DFT results

HSE06 hybrid DFT gives ZrTiPd2 (110) (space group P4/mmm) (10.8-Å-thick slab) a calculated band gap of 0.0 eV. HISS+SOC gives Ta2RuPt (space group C2/m) a calculated band gap of 0.0 eV. HISS gives the (101) surface of K2MnCl4Br2 (space group I4/mmm) (5.7 Å film) a calculated band gap of 1.9 eV. SCAN predicts that Co7Pt (space group Fm-3m) has a calculated band gap of 0.0 eV. HSE06 hybrid DFT predicts that RbTlS (11-20) (space group P3m1) (10.7-Å-thick slab) has a calculated band gap of 2.2 eV. HSE06 hybrid DFT gives MnP-type platinum silicide (110) (6.1-Å-thick slab) a calculated band gap of 0.0 eV. Experimentally, bulk PtSi (B31, Pnma) has a band gap of 0 eV (a metal, no gap). vdW-DF3-opt2 gives BeCd3Te4 (space group I-42m) a calculated band gap of 1.1 eV. HISS predicts that Nb2TaMo6 (space group C2/m) has a calculated band gap of 0.0 eV.